DFT results

With r2SCAN, we obtain for Hf4Ru7As6 (P21/m) a G-modulus of 77 GPa and an elastic modulus of 202 GPa. Calculations on Hf3(CN2)F10 (C2/m) with r2SCANh yield a static k value of 6. Calculations on scandium tantalate (No. 119) with HSE06 yield a calculated Eg^dir of 4.56 eV. Calculations on the (21-31) surface of Sc4Ti3O12 (R3m) with r2SCAN yield a surface energy γ of 1.1 J m⁻². Calculations on Cu3S2Se (No. 44) with r2SCAN yield a G-modulus of 16 GPa and an elastic modulus of 45 GPa. With Boltzmann equation in r2SCAN, we obtain for Ca3Bi2O8 (I41/a) (temperature: 300) a r2SCAN average phonon linewidth-to-frequency ratio at 300 K of 3.3 % and a ratio of coherence conductivity κc to total lattice thermal conductivity κL at 300 K (BTE with the r2SCAN functional) of 29.27 %. With Boltzmann transport at a constant relaxation time (r2SCAN's bands fitted to HSE06's, with spin-orbit coupling), we obtain for Ga2NaTe4Tl (No. 124) (temperature: 600, bands: hse06, doping: 21) a S (p-type, 10²¹ cm⁻³, 600 K, constant τ) of 87 μV/K, a hole transport effective mass at 600 K and a carrier density of 10²¹ cm⁻³ of 1.61 mₑ, a Nv*K* (p = 10²¹ cm⁻³, T = 600 K) of 0.9, a peak thermoelectric power factor (PF) for holes at 600 K with a constant relaxation time of 10 fs of 21.2 μW/(cm K²), a maximum p-type power factor along the best axis at 600 K (τ = 10 fs) of 40.2 μW/(cm K²) and a p-type power factor anisotropy at 600 K (best-axis peak over worst-axis value at the same doping) of 5.1. Calculations on Hf2ZrO (Cc) with r2SCAN yield a theoretical density of 11.06 g/cm^3, an energy relative to the most stable decomposition products of 6 meV atom⁻¹, an energy of cohesion of 6.79 eV per atom and an electronic density of states at the Fermi level N(EF) of 0.27 per eV per atom. With r2SCAN, we obtain for Fe7Mn6 (No. 166) a mean atomic volume of 13 Å^3/atom. With r2SCAN+D4, we obtain for TiSe2 (R-3m) a visible light transmittance of a film 10 nm thick of 62 %, a width of the photon-energy interval showing hyperbolic behaviour of 0.00 eV, a metric chroma (C*) of 21, a perceptual lightness L* of 62, a CIELAB a* of 19 and a CIE 1976 colour parameter b* of 8. With r2SCAN+rVV10, we obtain for (PH4)Br·3HF (No. 146) a theoretical density of 2.06 g/cm^3, an energy relative to the most stable decomposition products of 49 meV atom⁻¹ and an energy of cohesion of 2.91 eV per atom. With r2SCAN, we obtain for NbTa3Tc4 (No. 229) a theoretical density of 13.36 g/cm^3, an energy relative to the most stable decomposition products of 2 meV atom⁻¹, an energy of cohesion of 7.46 eV per atom and an electronic density of states at the Fermi level N(EF) of 0.23 per eV per atom. With r2SCAN, we obtain for Al2AsSbTe2Zn2 (No. 4) a heat of formation of -0.5 eV per atom. With r2SCAN, we obtain for MnCoAl2 (I4/mmm) a total magnetic moment per atom of 0.0 μ_B/atom. With r2SCAN, we obtain for B6La6O18 (No. 6) a G-modulus of 61 GPa and an elastic modulus of 156 GPa. With r2SCAN, we obtain for B3BiC3PdSc2 (No. 174) a total magnetic moment per atom of 0.0 μ_B/atom. With r2SCAN, we obtain for Al3CrO6 (R3) (temperature: 300, grain: 20) (remark: without scattering by spins) a phonon thermal conductivity κph in the direction where it is highest, from the Boltzmann equation with r2SCAN at 300 K of 29.45 W/m·K, a r2SCAN-BTE orientationally averaged lattice thermal conductivity at 300 K in the isotopically pure limit of 28.53 W/m·K, a BTE-calculated LTC along the a axis at 300 K using r2SCAN of 27.92 W/m·K, a lattice thermal conductivity along the b axis at 300 K (BTE, r2SCAN) of 27.92 W/m·K and a lattice thermal conductivity along [001] at 300 K obtained by solving the BTE with r2SCAN force constants of 29.45 W/m·K. Calculations on the (20-21) Ge3Nd2Zn6 surface (No. 189) with r2SCAN yield a surface energy γ of 1.1 J m⁻². With r2SCAN, we obtain for Mg3Mn2Mo7N14OZn3 (No. 156) a G-modulus of 140 GPa and an elastic modulus of 357 GPa. With r2SCAN, we obtain for the (02-21) Cs2KO8Rb3Ta2 surface (No. 146) a surface energy γ of 0.3 J m⁻². With r2SCAN+rVV10, we obtain for LaO3Sr2 (No. 71) a reflectivity difference ΔR between polarisations at λ = 633 nm of 17 points, an average interband ε2 from 800 to 2500 nm of 0.3, a mean absorption cross section per unit volume of a small sphere in water at wavelengths from 700 to 1350 nm of 52.7 μm² per μm³ and a mean absorption cross section per unit volume of a small sphere in water at wavelengths from 400 to 700 nm of 10.9 μm² per μm³. Calculations on NbS2 (R-3m) (wavelength: 633, thickness: 10) with r2SCAN, from the optical spectrum yield an intraband plasma frequency of 4.39 eV. Calculations on Al2GeSe (No. 122) with HSE06 yield a total magnetic moment per atom of 0.0 μ_B/atom. With AMSET without the carriers' screening of phonons (r2SCAN's bands fitted to HSE06's, with spin-orbit coupling), we obtain for LiGa6Si (Imma) a relative contribution of polar optical phonons to hole scattering in the pure crystal at 900 K of 91 %, a p-type power factor anisotropy at 900 K (AMSET, best-axis peak over worst-axis value at the same doping) of 1.9, a maximum p-type power factor along the best axis at 900 K from AMSET of 64.9 μW/(cm K²), an AMSET electrical conductivity at 900 K for a hole concentration of 10¹⁹ cm⁻³ of 84 S/cm and an AMSET-calculated mobility at 900 K for a hole concentration of 10¹⁹ cm⁻³ of 52 cm²/Vs. Calculations on As3GeIrOs (No. 6) with r2SCAN+rVV10 yield a theoretical density of 11.11 g/cm^3, an energy relative to the most stable decomposition products of 47 meV atom⁻¹ and an energy of cohesion of 5.23 eV per atom. With r2SCAN+rVV10, we obtain for BaIn4Te7 (Pmn21) a bulk modulus of 18 GPa. Calculations on LiNi4O8 (No. 12) with r2SCAN+U yield a maximum atomic magnetic moment μ_max of 0.96 μ_B, a spontaneous magnetization of 0.09 T and a lowest energy among non-FM spin configurations, referenced to FM of 4 meV per magnetic atom. With phonons alone in r2SCAN, at 300 K, we obtain for CaPd (No. 63) (spin-orbit: if heavy) a phonon-limited electrical resistivity at 300 K (r2SCAN, including any spin-orbit correction) of 15.61 μΩ·cm and a r2SCAN electron mean free path at 300 K, including any spin-orbit correction of 24.5 nm. With r2SCAN+rVV10, we obtain for Se9Te3 (No. 146) a total magnetic moment per atom of 0.0 μ_B/atom. Calculations on Be4GeTe5 (No. 156) with HSE06 yield a calculated E_gap of 1.6 eV. Calculations on Cd2ZnSe2S (Cmc21) with HSEsol yield a total magnetic moment per atom of 0.0 μ_B/atom. Calculations on Cs3IS4SiSr (No. 14) with r2SCAN yield a theoretical density of 3.57 g/cm^3 and an energy of cohesion of 3.79 eV per atom.